DFT results

1. gas-phase reaction Ru(Me-amd)2 + H2O → Ru(OH)(Me-amd) + HMe-amd, Me-amd: N,N'-dimethylacetamidinato: transition-state theory on PBE0-D3(BJ) (remark: not checked against measurements; the saddle lies below the separated products; the barrier from the reactants' complex may be much higher) log10 of the pseudo-first-order rate coefficient (s⁻¹) at 300 °C under 100 Pa of the co-reactant -2.0, log10 of the pseudo-first-order rate coefficient (s⁻¹) at 400 °C under 100 Pa of the co-reactant -0.2
2. gas-phase reaction TiEt4 + H2S → TiEt3(SH) + C2H6: transition-state theory on ωB97M-V//PBE0-D3(BJ) (remark: not checked against measurements; the barrier from the reactants' complex may be much higher) log10 of the pseudo-first-order rate coefficient (s⁻¹) at 200 °C under 100 Pa of the co-reactant -2.9, log10 of the pseudo-first-order rate coefficient (s⁻¹) at 300 °C under 100 Pa of the co-reactant -2.2, log10 of the pseudo-first-order rate coefficient (s⁻¹) at 400 °C under 100 Pa of the co-reactant -1.7
3. gas-phase reaction Ga(Me-amd)3 + H2O → Ga(OH)(Me-amd)2 + HMe-amd, Me-amd: N,N'-dimethylacetamidinato: transition-state theory on ωB97M-V//PBE0-D3(BJ) (remark: not checked against measurements; the saddle lies below the separated products; the reactants first form a complex; the barrier from the reactants' complex may be much higher) log10 of the pseudo-first-order rate coefficient (s⁻¹) at 200 °C under 100 Pa of the co-reactant 5.6, log10 of the pseudo-first-order rate coefficient (s⁻¹) at 300 °C under 100 Pa of the co-reactant 4.8, log10 of the pseudo-first-order rate coefficient (s⁻¹) at 400 °C under 100 Pa of the co-reactant 4.3